{"formula": "amorphous multicomponent oxide with In, Ga and Zn cations in a mole ratio of 3:1:1", "case": "Ga atom (neighbours O at 1.84, 1.88 and 1.89 Å; H at 1.59 Å; nearest metal Ga at 2.88 Å; 1.59 Å from the defect) at an O vacancy holding one H (charge -1; as H on metal; the missing O was bonded to 2 In and 1 Ga; nearest metals Ga at 1.9 Å, In at 2.2 Å, In at 2.5 Å, In at 3.5 Å and In at 3.7 Å)", "xc": "HSE06 ΔSCF on r2SCAN geometries", "remark": "not checked against measurements; a learned potential made the glass; it may ionize in a larger cell; metals trap two of the electrons, and in HSE06 such forms are almost never as stable as charge +1; without the cell's charged background, about 0.2 eV higher per unit of positive charge", "Ga 2p core-level binding energy shift relative to the Ga average in the defect-free film [eV]": 0.08}